* Sr6As3P (space group Cm): DFT (PBEsol) average distance between P and its 8 nearest neighbours 3.213 Å, average distance between As and its 8 nearest neighbours 3.238 Å
* AsCu4Hf4P3Si2Sn2 (space group Fmm2, #42): r2SCAN meta-GGA average distance between P and its 8 nearest neighbours 2.596 Å